DFT results

## monoclinic Ca₃Ir₂Si₄ [C2/m], tantalum-on-calcium substitution (8-fold site), 1/9 substitution
r2SCAN+rVV10 results
ΔE_sub: 2.1 eV